Simulation summary

Q: What does r2SCAN+D4 give for the (001) orthorhombic MgCa₂O₃ surface in Immm (19.5-Å-thick slab)?
A: The E_vac − E_CBM is 1.0 eV.

Task: estimate the HSE06 result for the point defect Sb_S (site 4 of 4) in rhombohedral Cd₅MgS₆ in R3 (4.17% Sb-doped) (remark: doubtful: the run may have ended in a false, metastable or unconverged electronic or spin state).
Answer: computed max. energy gap near EF 1.316 eV and computed energy separation between the highest filled and lowest empty states 0.000 eV

Q: What does HSE06 give for the (001) orthorhombic HfBaSe₃ surface in Cmcm (7.8-Å-thick slab)?
A: The IP is 4.9 eV.

Q: What does r2SCAN+rVV10 give for the point defect Co_Cu in orthorhombic Ta₂CuO₆ in Imm2 (1 out of 4)?
A: The net spin magnetization integrated over the cell is 6 μB and the largest atomic spin magnetic moment is 2.618 μB.

Task: estimate the PBEsol result for monoclinic W₇TaAs₈ in Cm.
Answer: formation energy per atom -0.1 eV per atom

Task: estimate the PBEsol result for the (001) surface of Ta2NbW3Mo6 in Immm (6.7 Å film).
Answer: surface energy 3.3 J/m²

Q: What does PBEsol give for SrNiAgGe in P4/nmm?
A: The computed VBM–CBM gap is 0.0 eV.

Q: What does PBEsol give for the (0001) rhombohedral FeCr₃ surface in R-3m (4.0-Å-thick slab)?
A: The surface energy is 3.4 J/m².

Q: What does PBEsol give for FeCoPtNi in R3m?
A: The min. optical phonon freq. at Γ (imag. as negative) is 27.93 cm⁻¹.

Task: estimate the HISS result for the (001) surface of MgHgO2 in C2/c (5.3 Å film).
Answer: computed VBM–CBM gap 4.8 eV

Q: What does PBEsol give for a neutral Nb vacancy in Bi3NbO7 in C2221 (44-atom cell)?
A: The net spin magnetization integrated over the cell is 0.998 μB and the largest atomic spin magnetic moment is 0.117 μB.

Q: What does rMS-RPBEl give for the neutral point defect Ga_Rh in hexagonal Ga₃Rh₂RuSc₃ in P-62m (27-atom supercell, elemental reference states) (remark: doubtful: it includes the strain energy of another functional's geometry)?
A: The formation enthalpy is 0.5 eV.

Q: What does EAM (force field) give for the (11-20) trigonal AlAgCo₂ surface in P3m1 (6.7-Å-thick slab)?
A: The surface energy is 1.4 J/m².

Task: estimate the TM result for the neutral point defect Fᵢ in rhombohedral MnHgF₆ in R-3 (32-atom supercell) (remark: doubtful).
Answer: computed max. energy gap near EF 1.136 eV and computed energy separation between the highest filled and lowest empty states 1.078 eV

Q: What does HSE06 give for the (11-20) rhombohedral AlGa₂B₂As₅ surface in R3m (3.7-Å-thick slab)?
A: The IP is 5.9 eV.

Task: estimate the PBEsol result for the (001) orthorhombic PdLa₂As surface in Cmcm (4.4-Å-thick slab).
Answer: surface energy 1.1 J/m²